First-principles data

TaNb3Ga2 [Cmmm]; r²SCAN; elastic modulus c44 95.5 GPa; elastic modulus c55 125 GPa; elastic modulus c66 69.9 GPa
V2W3Al [C2/m]; r²SCAN; elastic modulus c11 350 GPa; elastic modulus c12 176 GPa; elastic modulus c13 174 GPa; elastic modulus c22 393 GPa; elastic modulus c23 147 GPa; elastic modulus c33 361 GPa
Cu5O2(SeO3)2Cl2 [P21/c]; r²SCAN; elastic modulus c46 4.5 GPa
NaRu2O4 [Pnma]; r²SCAN; elastic modulus c44 75.0 GPa; elastic modulus c55 55.7 GPa; elastic modulus c66 64.8 GPa
Y7Ir2Se2 [Imm2]; r²SCAN; elastic modulus c11 131 GPa; elastic modulus c12 56.7 GPa; elastic modulus c13 57.5 GPa; elastic modulus c22 123 GPa; elastic modulus c23 44.8 GPa; elastic modulus c33 92.3 GPa
norrishite (K0.5Li0.5MnSi2O6); r²SCAN+U; elastic modulus c11 247 GPa; elastic modulus c12 98.4 GPa; elastic modulus c13 18.6 GPa; elastic modulus c22 276 GPa; elastic modulus c23 19.4 GPa; elastic modulus c33 69.1 GPa
ZrTa2B6 [P6/mmm]; r²SCAN; elastic modulus c11 612 GPa; elastic modulus c12 112 GPa; elastic modulus c13 183 GPa; elastic modulus c33 445 GPa; elastic modulus c44 241 GPa
NiTi2O2(PO4)2 [P21/c]; r²SCAN+U; elastic modulus c11 254 GPa; elastic modulus c12 78.9 GPa; elastic modulus c13 93.5 GPa; elastic modulus c22 158 GPa; elastic modulus c23 72.6 GPa; elastic modulus c33 177 GPa
Ba4Pt3O9 [P1]; r²SCAN; elastic modulus c45 0.2 GPa; elastic modulus c46 -2.8 GPa; elastic modulus c56 0.5 GPa
ThCo2Ge2 [I4/mmm]; r²SCAN; elastic modulus c11 242 GPa; elastic modulus c12 95.4 GPa; elastic modulus c13 96.9 GPa; elastic modulus c33 225 GPa; elastic modulus c44 79.0 GPa; elastic modulus c66 78.3 GPa
Mn3Cr3O8 [C2/m]; r²SCAN+U; elastic modulus c11 268 GPa; elastic modulus c12 132 GPa; elastic modulus c13 127 GPa; elastic modulus c22 289 GPa; elastic modulus c23 126 GPa; elastic modulus c33 292 GPa
ordered Sc2Te2.5Se0.5 [C2/m]; r²SCAN+rVV10; elastic modulus c11 95.9 GPa; elastic modulus c12 20.8 GPa; elastic modulus c13 22.0 GPa; elastic modulus c22 79.7 GPa; elastic modulus c23 27.5 GPa; elastic modulus c33 65.6 GPa